DFT results

According to GGA-PBEsol, Zr$_{5}$RuAl$_{4}$ (P4/mmm, No. 123) has a bulk modulus of 118 GPa.